DFT results

| crystal | space group | method | remark | result |
|---|---|---|---|---|
| Li4ZnAl3 | R3m | r2SCAN meta-GGA | - | lowest plasma frequency ω_p along any direction 5.24 eV; largest plasma energy ħω_p along any direction 5.27 eV; root-mean-square band velocity at E_F 9.57 10⁵ m/s; ρλ figure of merit 17.8 10⁻¹⁶ Ω m²; ρλ figure of merit along the optimum axis 17.6 10⁻¹⁶ Ω m²; ρ × λ (worst-case axis) 18.1 10⁻¹⁶ Ω m² |
| CsBrF | I4/mmm | r2SCAN+rVV10 | - | dn_avg/dP 22.64 10⁻³ per GPa; highest photoelastic stress coefficient 28.4 per TPa; maximum M_2 (longitudinal acoustic mode) 21.81 10⁻¹⁵ s³/kg; Brillouin figure (n⁷p²/ρv)_max 412.8 10⁻⁹ m² s/kg |
| antimonyl iodide | Cmce | r2SCAN meta-GGA | - | effective hole mass m_h* along the direction of largest mass 2.80 m_e; vertical energy spacing from the valence band edge to the next band below 0.11 eV; minimum CB to CB+1 separation ΔE_min around the CBM 0.00 eV; smallest energy separation to the next band among states near the valence band maximum 0.00 eV; absolute CBM offset between spin channels 0.00 eV; magnitude of the exchange splitting of the valence band edge 0.00 eV |
| CaMg2As2 | P-3m1 | HSE06 hybrid DFT | - | calculated band-gap energy 1.91 eV |
| pyrite-type palladium diarsenide | - | linear response in PBEsol | - | electron-phonon coupling constant 0.11 |
| SrHF | P-62m | HSE06 hybrid DFT | - | calculated smallest direct gap 5.81 eV |
| RbNa2 | Imma | r2SCAN meta-GGA | - | mass per unit volume 1.31 g/cm3; decomposition energy (negative if stable) 33 meV atom⁻¹; cohesive energy 0.93 eV/atom; N(E_F) 0.53 per eV per atom |
| Li5S2Br | P3m1 | r2SCAN meta-GGA | - | mass per unit volume 2.07 g/cm3; decomposition energy (negative if stable) 35 meV atom⁻¹; cohesive energy 3.42 eV/atom |
| RbCaSb | P4/nmm | DD-RSH-CAM with spin-orbit coupling | - | calculated DD-RSH-CAM direct–fundamental gap difference E_g,dir − E_g 0.05 eV |
| ZrBeB | P6_3/mmc | r2SCAN, harmonic | - | lowest optical phonon frequency ω_opt(Γ) in r2SCAN (< 0 if imaginary) 196 1/cm; ω_max(Γ) (r2SCAN, no LO-TO splitting) 698 1/cm; lowest wavenumber of the cell-doubling phonons calculated with r2SCAN (negative if imaginary) 130 1/cm; r2SCAN most negative phonon frequency (0 if no imaginary modes) 0 1/cm; r²SCAN maximum phonon frequency ω_max 698 1/cm; r²SCAN mean phonon frequency 413 1/cm |
| Ti3In4 | P4/mbm | r2SCAN meta-GGA | the magnetic order is undecided | largest atom-resolved magnetic moment 0.95 μB; saturation magnetic polarisation J_s 0.00 T; abs((N_↑ − N_↓)/(N_↑ + N_↓)) at E_F 0.0 % |
| Tl2Pb2Ge2O7 | P-3m1 | r2SCAN meta-GGA | - | enthalpy of formation -1.43 eV/atom |